DFT results

According to r2SCAN, orthorhombic AsMn2Rh3 in Immm has a maximum local magnetic moment of 4.06 μ_B, a magnetisation μ0M of 0.00 T, an absolute spin polarisation at the Fermi level of 0.0 % and a min(E_non-FM) − EFM of -30.3 meV per magnetic atom. At the r2SCAN level, MgZrPd2 in Fm-3m shows an enthalpy of formation of -0.70 eV/atom. According to r²SCAN+rVV10, LiLuBr2Cl2 in P2/c has an enthalpy of formation of -2.18 eV/atom. At the HSE06 level, Cd2InTaO6 in P21/c shows a net magnetization of 0.00 μB per atom. At the r²SCAN+rVV10 level, trigonal I6Mg2Th in P3m1 shows a volume per atom of 35.1 Å^3/atom. According to HSE06, orthorhombic Cl3CrRb in Cmcm has a computed bandgap energy of 3.06 eV. At the r2SCAN level, tetragonal As4Fe5 in P4mm shows a density ρ of 6.53 g/cm3, an energy above the convex hull of competing phases of 123 meV per atom, an E_coh of 3.84 eV/atom and a N(EF) of 0.25 per eV per atom. According to r²SCAN+rVV10, cubic BiCa3I3 in Pm-3m has an enthalpy of formation of -1.59 eV/atom. According to r2SCAN, tetragonal F4LuNa in I41/amd has a shear modulus of 40 GPa and a Young's modulus E of 103 GPa. At the PBE level, triclinic CuEr2Ge4O12 in P-1 (remark: 4f moments left out) shows a maximum local magnetic moment of 0.63 μ_B, a magnetisation μ0M of 0.00 T and a min(E_non-FM) − EFM of 0.0 meV per magnetic atom. According to HSE06, monoclinic Be2PdPt in P21 has a computed bandgap energy of 0.00 eV. According to r2SCAN, orthorhombic CoH5MnRb in Imma has an enthalpy of formation of -0.03 eV/atom. At the PBE level, ZrPtGa in Pnma shows an enthalpy of formation of -0.94 eV/atom. At the r²SCAN+rVV10 level, orthorhombic Na2Pd4Pt3S8 in Immm (gap: HSE06, wavelength: 2000, thickness: 500) shows a computed Kane energy at the minimum direct band gap of 0.00 eV. At the r²SCAN+U level, Ca2CrOsO6 in P21/m shows a volume per atom of 11.2 Å^3/atom. According to r2SCAN, Ba2Y5H12 in I4/mmm has a volume per atom of 15.2 Å^3/atom.